Simulation summary

Formula  System  Method  Remark  C 1s core ionization energy (relative to the vacuum level of the surface with no adsorbate, calibrated using one experimental peak) [eV]
adsorbate-free β-Si3N4(0001)  C atom (bonded to O and Co, and to N of the surface; one of 2 alike) of intact adsorbed CoCp(CO)2, surface coverage 0.67 nm⁻²  PBEsol ΔSCF on r²SCAN+rVV10 geometries  its lab check passed, but had no case like this; the surface is metastable, as it has a lower form; less sure, as electrons probably drifted into a level that the hole pulls down  292.73
hydroxylated α-Al2O3(0001) surface with 15.3 bridging OH groups per nm²  C atom (in a molecule with no bond to the surface; bonded to 2 H, N and C; one of 4 alike) of intact adsorbed Hf(NEtMe)4, surface coverage 0.73 nm⁻²  HSE06 ΔSCF on r²SCAN+rVV10 geometries  its lab check passed, but had no case like this  290.12
surface of dried amorphous SiO2, with exposed Si atoms under strain and 1.4 free OH per square nanometre  C atom (bonded to 2 C and Si) of intact adsorbed SiPh(OMe)3, surface coverage 0.69 nm⁻²  r²SCAN ΔSCF on r²SCAN+rVV10 geometries  its lab check passed, but had no case like this; one small patch, and a learned potential made the glass; the surface is metastable, as it has a lower form; at best metastable, as a reacted form is lower  290.47
surface-hydroxylated m-HfO2(-111) (2.3 OH_t and 2.3 OH_br per nm²)  C atom (in C8H24N4Ta; bonded to 3 H and N; one of 8 alike) of the adsorbed product of the step O-H* + Ta(NMe2)5 → O-Ta(NMe2)4* + HNMe2, surface coverage 0.76 nm⁻²  PBEsol ΔSCF on r²SCAN+rVV10 geometries  its lab check passed, but had no case like this; the product may have lower forms  290.67